DFT results

Q: What does DFT-r2SCAN give for Ba4Ag (space group P4/nbm)?
A: The plasma frequency is 1.64 eV, the rms Fermi velocity is 2.19 ×10⁵ m/s, the resistivity times mean free path is 43.9 ×10⁻¹⁶ Ω m², the lowest plasma frequency is 1.48 eV, the highest plasma frequency is 1.71 eV and the resistivity times mean free path along best axis is 42.1 ×10⁻¹⁶ Ω m².

Task: estimate the DFT-r2SCAN result for BaMgSn (space group P4/nmm).
Answer: plasma frequency 1.22 eV, rms Fermi velocity 4.70 ×10⁵ m/s, resistivity times mean free path 167 ×10⁻¹⁶ Ω m², lowest plasma frequency 0.68 eV, highest plasma frequency 1.41 eV and resistivity times mean free path along best axis 131 ×10⁻¹⁶ Ω m²

Task: estimate the DFT-r2SCAN result for Ti3Ni12Sb (space group P4/mmm).
Answer: plasma frequency 1.76 eV, rms Fermi velocity 1.79 ×10⁵ m/s, resistivity times mean free path 31.8 ×10⁻¹⁶ Ω m², lowest plasma frequency 0.95 eV, highest plasma frequency 2.04 eV and resistivity times mean free path along best axis 23.6 ×10⁻¹⁶ Ω m²

Q: What does DFT-r2SCAN give for Ni4Au2Sn7 (space group C2/m)?
A: The plasma frequency is 4.79 eV, the rms Fermi velocity is 7.00 ×10⁵ m/s, the resistivity times mean free path is 15.9 ×10⁻¹⁶ Ω m², the lowest plasma frequency is 3.18 eV, the highest plasma frequency is 5.96 eV and the resistivity times mean free path along best axis is 10.8 ×10⁻¹⁶ Ω m².

Task: estimate the DFT-r2SCAN result for WCo2Ni (space group P4/mmm).
Answer: plasma frequency 2.39 eV, rms Fermi velocity 2.44 ×10⁵ m/s, resistivity times mean free path 24.5 ×10⁻¹⁶ Ω m², lowest plasma frequency 2.29 eV, highest plasma frequency 2.45 eV and resistivity times mean free path along best axis 24.1 ×10⁻¹⁶ Ω m²

Q: What does DFT-r2SCAN give for Ba3Ag3Ga8 (space group Immm)?
A: The plasma frequency is 3.25 eV, the rms Fermi velocity is 4.76 ×10⁵ m/s, the resistivity times mean free path is 23.7 ×10⁻¹⁶ Ω m², the lowest plasma frequency is 2.98 eV, the highest plasma frequency is 3.48 eV and the resistivity times mean free path along best axis is 19.4 ×10⁻¹⁶ Ω m².

Task: estimate the DFT-r2SCAN result for Chevrel-phase NdMo6Se8.
Answer: plasma frequency 1.19 eV, rms Fermi velocity 1.40 ×10⁵ m/s, resistivity times mean free path 52.3 ×10⁻¹⁶ Ω m², lowest plasma frequency 0.86 eV, highest plasma frequency 1.67 eV and resistivity times mean free path along best axis 27.3 ×10⁻¹⁶ Ω m²

Q: What does DFT-r2SCAN give for IrPd3Pt4 (space group I4/mmm)?
A: The plasma frequency is 5.61 eV, the rms Fermi velocity is 3.44 ×10⁵ m/s, the resistivity times mean free path is 6.43 ×10⁻¹⁶ Ω m², the lowest plasma frequency is 5.16 eV, the highest plasma frequency is 5.81 eV and the resistivity times mean free path along best axis is 6.11 ×10⁻¹⁶ Ω m².